Crystal, Space group, System, Method, Relative change in volume ΔV/V0 [%]
Cr2Co3, I4/mmm, at 20 GPa, DFT (PBEsol), -5.946
Sr3In2O4Te2, R-3m, at 4.5 GPa, rVV10, -7.010
Gd2MoO6, "I-42m, tetragonal", under 4 GPa pressure, DFT (PBEsol), -2.921
Sr2OTe, "P4/nmm, tetragonal", under 2 GPa pressure, hybrid DFT (HSE06), -3.901
Zr3Pd4In2, P-3m1, at 3 GPa, DFT (r2SCAN), -2.101
Sr3Rh7Cu2, "R-3m, rhombohedral", under 5 GPa pressure, DFT (r2SCAN), -3.506
Cu2Ag7, "P-31m, trigonal", under 12 GPa pressure, DFT (r2SCAN), -8.172
Ta5Mn4Ni, "P4/mmm, tetragonal", under 4 GPa pressure, DFT (r2SCAN), -1.559
MoMn3Pd12, "P4/mmm, tetragonal", under 6 GPa pressure, DFT (PBEsol), -2.822
ZnWN2, "P63mc, hexagonal", under 5 GPa pressure, DFT (r2SCAN), -1.760
Mn2Cu9Sb, P4/mmm, at 1.5 GPa, DFT (PBEsol), -1.064
ordered InSb0.5As0.5, "P-6m2, hexagonal", under 2 GPa pressure, DFT (r2SCAN), -3.046